1. Ga2BiSbSe8 (Cmmm, No. 65): optB86b-vdW average DOS within approximately ±0.4 eV of the Fermi level 0.753 states/eV per atom
2. Mo3Al2GaSb3 (Fmm2, No. 42): DFT (LDA) average DOS within approximately ±0.4 eV of the Fermi level 0.215 states/eV per atom
3. Ta2Nb2Co (I4/mmm, No. 139): vdW-DF-C09 average DOS within approximately ±0.4 eV of the Fermi level 0.912 states/eV per atom
4. La2Y2GePTe2 (P2/m, No. 10): AM05 average DOS within approximately ±0.4 eV of the Fermi level 0.311 states/eV per atom
5. SrCu2Ga (C2/m): DFT-r2SCAN (remark: doubtful) average DOS within approximately ±0.4 eV of the Fermi level 0.499 states/eV per atom
6. Ta2Au3 (Fmmm, No. 69): DFT-r2SCAN average DOS within approximately ±0.4 eV of the Fermi level 0.609 states/eV per atom, highest phonon frequency at q = 0 for the cell used in the calculation 163.7 cm⁻¹
7. CaY2Ag2Au (I4mm, No. 107): DFT (LDA) average DOS within approximately ±0.4 eV of the Fermi level 0.698 states/eV per atom
8. YSc3Al4Pb4 (Cm, No. 8): DFT-r2SCAN average DOS within approximately ±0.4 eV of the Fermi level 0.408 states/eV per atom
9. Ca2MgY3Te3Se3 (Cm): DFT-r2SCAN average DOS within approximately ±0.4 eV of the Fermi level 0.425 states/eV per atom, highest phonon frequency at q = 0 for the cell used in the calculation 202.4 cm⁻¹, excess enthalpy over a mechanical mixture of R3m CaYTeSe and R3m MgYTeSe 9.250 meV atom⁻¹
10. HfZr2In9 (Fmmm): DFT-HSE06 average DOS within approximately ±0.4 eV of the Fermi level 0.297 states/eV per atom, highest phonon frequency at q = 0 for the cell used in the calculation 195.5 cm⁻¹, excess enthalpy over a mechanical mixture of I4/mmm ZrIn3 and I4/mmm HfIn3 -0.474 meV atom⁻¹
11. Y2PtGa (Amm2, No. 38): DFT-r2SCAN average DOS within approximately ±0.4 eV of the Fermi level 0.704 states/eV per atom, highest phonon frequency at q = 0 for the cell used in the calculation 194.9 cm⁻¹
12. MgRuO4 (P2/c, No. 13): DFT-PBEsol average DOS within approximately ±0.4 eV of the Fermi level 0.616 states/eV per atom, Voigt–Reuss–Hill shear modulus 67.66 GPa, Young's modulus E in the Hill approximation 175.3 GPa, Poisson's ratio ν_H in the Hill approximation 0.295, longitudinal sound speed in the polycrystalline material 6.875 km/s, polycrystalline transverse sound velocity 3.705 km/s
13. C4VMo7 (P3m1, No. 156): DFT-r2SCAN average DOS within approximately ±0.4 eV of the Fermi level 0.464 states/eV per atom, highest phonon frequency at q = 0 for the cell used in the calculation 676.3 cm⁻¹, excess enthalpy over a mechanical mixture of P-3m1 CV2 and P-3m1 CMo2 -16.24 meV atom⁻¹
14. Zr7TiC2N2 (Imm2, No. 44): OFR2 average DOS within approximately ±0.4 eV of the Fermi level 0.609 states/eV per atom, excess enthalpy over a mechanical mixture of Cmmm Zr4CN and Cmmm Ti4CN 26.16 meV atom⁻¹
15. BaAg2Sb4 (Fddd): DFT-HSE06 (remark: doubtful: it relaxed to a cell whose proportions differ from the given one's by over 8%) average DOS within approximately ±0.4 eV of the Fermi level 0.074 states/eV per atom
16. Sn2Se3 (C2/m, No. 12): HSE12s average DOS within approximately ±0.4 eV of the Fermi level 0.342 states/eV per atom
17. ZrPtSe2Te2 (Cm, No. 8): DFT-r2SCAN average DOS within approximately ±0.4 eV of the Fermi level 0.202 states/eV per atom
18. VPd3 (P4/mmm): DFT-HSE06 average DOS within approximately ±0.4 eV of the Fermi level 0.695 states/eV per atom, highest phonon frequency at q = 0 for the cell used in the calculation 268.9 cm⁻¹
19. Ba3Fe2PbS9 (P-3m1, No. 164): DFT-HSE06 average DOS within approximately ±0.4 eV of the Fermi level 0.246 states/eV per atom, spin polarization near the Fermi level 45.66 %, largest single-site spin moment (m_max) 3.684 Bohr magnetons
20. YTeO (Cmce, No. 64): SG4 average DOS within approximately ±0.4 eV of the Fermi level 0.209 states/eV per atom
21. HfW3Se7Te (P3m1, No. 156): vdW-DF-cx average DOS within approximately ±0.4 eV of the Fermi level 0.183 states/eV per atom
22. Y2MnZnC (P4/mmm): GAM average DOS within approximately ±0.4 eV of the Fermi level 0.710 states/eV per atom, spin polarization near the Fermi level 10.28 %, largest single-site spin moment (m_max) 3.569 Bohr magnetons
23. V2Pt2S6TeSe (Cm, No. 8): DFT (LDA) average DOS within approximately ±0.4 eV of the Fermi level 0.500 states/eV per atom, spin polarization near the Fermi level 40.36 %, largest single-site spin moment (m_max) 1.008 Bohr magnetons
24. Rh3Cu6InSn2 (C2/m, No. 12): DFT-PBEsol average DOS within approximately ±0.4 eV of the Fermi level 0.366 states/eV per atom
25. Nb2TiSnS8 (P-1, No. 2), +3% [001] uniaxial strain: rVV10 average DOS within approximately ±0.4 eV of the Fermi level 0.419 states/eV per atom, strain energy 6.220 meV atom⁻¹, σ_uniaxial (tensile > 0) 3.108 GPa
26. HfZrMoN3 (P63mc): OFR2 average DOS within approximately ±0.4 eV of the Fermi level 0.465 states/eV per atom
27. Pt4Ni6LiAu (I4/mmm, No. 139): DFT-r2SCAN average DOS within approximately ±0.4 eV of the Fermi level 0.949 states/eV per atom, spin polarization near the Fermi level -60.01 %, largest single-site spin moment (m_max) 0.924 Bohr magnetons
28. IrPt2 (C2/m, No. 12): SOGGA11 average DOS within approximately ±0.4 eV of the Fermi level 1.452 states/eV per atom
29. TaNbV (Imma, No. 74): DFT-PBEsol average DOS within approximately ±0.4 eV of the Fermi level 1.070 states/eV per atom, Voigt–Reuss–Hill shear modulus 59.76 GPa, Young's modulus E in the Hill approximation 163.1 GPa, highest phonon frequency at q = 0 for the cell used in the calculation 377.3 cm⁻¹, excess enthalpy over a mechanical mixture of Fd-3m TaV2 and Fd-3m TaNb2 26.32 meV atom⁻¹, Poisson's ratio ν_H in the Hill approximation 0.364
30. AlIn5P6 (P-31m, No. 162): DFT (LDA) average DOS within approximately ±0.4 eV of the Fermi level 0.350 states/eV per atom
31. CaEuPdPtGe6 (Amm2, No. 38): AM05+U+SOC average DOS within approximately ±0.4 eV of the Fermi level 0.327 states/eV per atom, largest single-site spin moment (m_max) 6.705 Bohr magnetons, highest atom-resolved orbital moment m_L in absolute value 0.038 Bohr magnetons
32. La8AgAuAl2 (I4/mmm, No. 139): BLYP average DOS within approximately ±0.4 eV of the Fermi level 1.115 states/eV per atom